Sr4GeTeI2 (P2/m) was studied in r²SCAN-L, where its formation energy equals -1.5 eV per atom.
Bi2Sc4AsTe (Cmmm) was studied in SG4, where its formation energy equals -1.0 eV per atom.
Within PET-OMat-S (machine-learned potential), GaCsAsH (P3m1) is found to have a formation energy of -0.4 eV per atom.
Within r2SCAN, the magnesium cadmium selenide MgCdSe2 (R3m) is found to have a formation energy of -1.1 eV per atom.
MgHgS2 (Cm) was studied in r2SCAN, where its formation energy equals -0.9 eV per atom.
tetragonal VLaO4 was studied in LDA, where its formation energy equals -3.3 eV per atom.
Al4InAs4Sb (I-4m2) was studied in LDA, where its formation energy equals -0.4 eV per atom.
the Ag-In compound Ag3In (I4/mmm) was studied in PET-OMat-S (machine-learned potential), where its formation energy equals -0.1 eV per atom.